DFT results

| Formula | Symmetry | Theory | Mean atomic volume [Å3/atom] |
|---|---|---|---|
| AlAsO3 | R-3 | r2SCAN+rVV10 | 12.3 |
| scheelite lithium holmium fluoride | - | r2SCAN meta-GGA | 11.7 |